Computed values

Ti₆CrFe₅N₂ (space group R3̄m) by DFT (r2SCAN) → density 6.18 g/cm³, energy above competing phases 52 meV/atom, cohesive energy 5.28 eV/atom, states at Fermi level 0.38 per eV per atom
CoTa2S6 (space group Pm) by r2SCAN+rVV10 → density 6.00 g/cm³, cohesive energy 5.43 eV/atom, states at Fermi level 0.164 per eV per atom
Fe3MoO6 (space group R-3) by r2SCAN+U → density 5.63 g/cm³
cubic SrTcO₃ by DFT (r2SCAN) → density 6.24 g/cm³, energy above competing phases 10 meV/atom, cohesive energy 5.73 eV/atom
ScMg₃TiSb₄ (space group C2) by r2SCAN+rVV10 → density 4.59 g/cm³, energy above competing phases 71 meV/atom, cohesive energy 3.44 eV/atom, states at Fermi level 0.20 per eV per atom
BaAcGe₃ (space group I4̄2d) by DFT (r2SCAN) → density 6.34 g/cm³, energy above competing phases 18 meV/atom, cohesive energy 4.16 eV/atom, states at Fermi level 0.34 per eV per atom
Sc2Ga3N5 (space group Pmn21) by DFT (r2SCAN) → density 5.34 g/cm³, energy above competing phases 60 meV/atom, cohesive energy 5.26 eV/atom
In₂Al (space group Immm) by DFT (r2SCAN) → density 6.14 g/cm³, energy above competing phases 165 meV/atom, cohesive energy 2.63 eV/atom, states at Fermi level 0.44 per eV per atom
MgV₂Se₄ (space group C2/c) by r2SCAN+rVV10 → density 5.09 g/cm³, energy above competing phases 56 meV/atom, cohesive energy 4.30 eV/atom, states at Fermi level 0.31 per eV per atom
Na₁₅BaIn₄O₉F₁₁ (space group Cm) by DFT (r2SCAN) → density 4.22 g/cm³, cohesive energy 4.05 eV/atom
BaVSe4 (space group P21/c) by DFT (r2SCAN) → density 4.53 g/cm³, energy above competing phases 77 meV/atom, cohesive energy 3.97 eV/atom
Bi2CuCoO6 (space group P21/c) by r2SCAN+U+rVV10 → density 9.21 g/cm³
Mo₅Si₂ (space group C2/c) by DFT (r2SCAN) → density 8.78 g/cm³, energy above competing phases 41 meV/atom, cohesive energy 5.66 eV/atom, states at Fermi level 0.47 per eV per atom
Sr2TiSiO6 (space group P21/m), no spin by DFT (r2SCAN) → density 4.50 g/cm³, cohesive energy 6.27 eV/atom
NaZnBi (space group P6₃mc) by r2SCAN+rVV10 → density 6.86 g/cm³, energy above competing phases -9 meV/atom, cohesive energy 2.06 eV/atom, states at Fermi level 0.02 per eV per atom
HgGaTe2 (space group R-3m) by DFT (r2SCAN) → density 8.20 g/cm³, energy above competing phases 151 meV/atom, cohesive energy 2.14 eV/atom, states at Fermi level 0.20 per eV per atom; vs measured: HgGaTe2 (tetragonal): density 7.31 g/cm³ (X-ray density)
4H-BaMnO3 (space group P63/mmc) by r2SCAN+U → density 6.26 g/cm³, energy above competing phases 10 meV/atom; vs measured: BaMnO3 (β, hexagonal, P63/mmc): density 6.07 g/cm³ (pycnometry)
MnFeAl4 (space group P4/mmm), no spin by DFT (r2SCAN) → density 4.77 g/cm³, cohesive energy 3.87 eV/atom, states at Fermi level 1.206 per eV per atom
K₆Os₃Nb₃O₁₂(BO₃)₄ (space group C2/m) by DFT (r2SCAN) → density 4.91 g/cm³, energy above competing phases 85 meV/atom, cohesive energy 5.72 eV/atom
ScAgSn (space group F4̄3m), non-spin-polarized by DFT (r2SCAN) → density 6.63 g/cm³, cohesive energy 3.86 eV/atom, states at Fermi level 0.124 per eV per atom
Li₂MnRh₂O₅ (space group P3m1) by r2SCAN+U → density 5.86 g/cm³, energy above competing phases 80 meV/atom
CuHfTaTe₅ (space group C2/m) by r2SCAN+rVV10 → density 7.65 g/cm³, energy above competing phases 33 meV/atom, cohesive energy 4.50 eV/atom, states at Fermi level 0.09 per eV per atom
BiRuO5 (space group P21) by r2SCAN+rVV10 → density 6.65 g/cm³, energy above competing phases 135 meV/atom, cohesive energy 4.30 eV/atom
RhSiSe₃Cl (space group P3m1) by r2SCAN+rVV10 → density 5.24 g/cm³, energy above competing phases 160 meV/atom, cohesive energy 3.92 eV/atom
Li₆Cu₅AuAs₂OCl₂ (space group P4/mmm) by DFT (r2SCAN) → density 5.45 g/cm³, cohesive energy 3.53 eV/atom, states at Fermi level 0.196 per eV per atom
LiMgH₃ (space group R3c) by DFT (r2SCAN) → density 1.22 g/cm³, energy above competing phases 9 meV/atom, cohesive energy 2.40 eV/atom
MgSnO (space group Pmma) by r2SCAN+rVV10 → density 5.77 g/cm³, energy above competing phases 72 meV/atom, cohesive energy 4.66 eV/atom, states at Fermi level 0.15 per eV per atom
Ti₃N₃Te (space group P4/mmm), non-spin-polarized by DFT (r2SCAN) → density 5.81 g/cm³, cohesive energy 5.96 eV/atom, states at Fermi level 0.358 per eV per atom
Cs₅KAsI₃ (space group P4/nmm) by r2SCAN+rVV10 → density 4.40 g/cm³, energy above competing phases 37 meV/atom, cohesive energy 2.46 eV/atom
Cu₃FeGa₂Rh₂O₉ (space group P6̄m2) by r2SCAN+U+rVV10 → density 6.41 g/cm³, energy above competing phases 54 meV/atom
CaMgFeTe₃ (space group P2₁/m) by DFT (r2SCAN) → density 4.52 g/cm³, energy above competing phases 93 meV/atom, cohesive energy 3.49 eV/atom, states at Fermi level 0.16 per eV per atom
NaSrBe₂Ni₆ScAl₁₃O₃₆ (space group Pm) by DFT (r2SCAN) → density 4.38 g/cm³, energy above competing phases 36 meV/atom, cohesive energy 5.76 eV/atom